DFT results

- Se (selenium) in #152, under an applied pressure of 4 GPa: CHGNet 0.3.0 (machine-learned potential) enthalpy relative to the P3221 structure 0.000 meV/atom